[LAK] Sn2GeSi5 (Pmm2): mean electron mass = 0.30 m_e
[DFT-HSE06] InSeO3F (P21/m): mean electron mass = 0.57 m_e
[TASK] AgAlSiSe4 (I-4): mean electron mass = 0.29 m_e
[BEEF-vdW] MgAg2SiSe4 (I-42m): mean electron mass = 0.13 m_e
[DFT-r2SCAN] MgAl2HfO6 (R3): mean electron mass = 0.84 m_e
[DFT-r2SCAN] Tl2PdF3Br (Amm2): mean electron mass = 0.93 m_e
[DFT-r2SCAN] HgZn3SeS3 (Pmm2): mean electron mass = 0.14 m_e
[mBJ] ZrSi2C3 (Imm2): mean electron mass = 0.44 m_e
[DFT-HSE06] Ag2GeTe2O (Cmc21): mean electron mass = 0.21 m_e
[AK13] Ag3SeF (R3): mean electron mass = 0.49 m_e
[optPBE-vdW] Rb2InLuS4 (P2/m) (remark: doubtful): mean electron mass = 0.24 m_e
[BEEF-vdW] Sn2Pb3S2Te3 (Cm) (remark: doubtful): mean electron mass = 0.16 m_e
[DFT-r2SCAN] NaRbSeO4 (I-4): mean electron mass = 0.62 m_e
[DFT-PBEsol] Cs2TeICl5 (I4mm): mean electron mass = 0.54 m_e
[DFT-PBEsol] Ca6S5Se (C2/m) (remark: doubtful): mean electron mass = 0.39 m_e
[DFT-r2SCAN] CaPdF6 (Fm-3m) (remark: doubtful): mean electron mass = 1.74 m_e